According to hybrid DFT (HSE06), interstitial H in amorphous In-Sn oxide (In:Sn = 9:1) (153-atom sample no. 3) (remark: a learned potential made the glass; the activation energy is too high, to judge by measurements on In-Ga-Zn oxides) has a percolation barrier for migration, referenced to the deepest site, charge +1 of 1.25 eV.

At the DFT-PBEsol level, the band of the symmetric Si-C stretch of CH3 bonded to Si (one mode per cell) at the reacting site after the step O-H* + SiMe2(NMe2)2 → O-SiMe2(NMe2)* + HNMe2 on OH-terminated α-Al₂O₃(0001) with 15.3 bridging OH nm⁻² (1.4 nm² per periodic cell) (remark: such values missed their lab check in r2SCAN+rVV10; the product may have lower forms) shows a harmonic normal-mode frequency of 666 cm-1.